* hexagonal Cu1 Ni1 (space group P6_3/mmc): BEEF-vdW DOS within ~0.4 eV of E_F 1.097 states/eV per atom
* triclinic Cu2 Mg1 Zn10 (space group P-1), neutral missing Cu atom, supercell of 26 atoms: r²SCAN+D3(BJ) DOS within ~0.4 eV of E_F 0.287 states/eV per atom
* TiIn3 (space group I4/mmm): r²SCAN+SOC DOS within ~0.4 eV of E_F 0.501 states/eV per atom
* trigonal Au3 Cu5 Sn8 (space group P-3m1): HSE06 hybrid DFT DOS within ~0.4 eV of E_F 0.290 states/eV per atom